Calculated properties

r²SCAN gives La2MnVS6 (space group P2_1/c) a transport spin polarization of 100 %.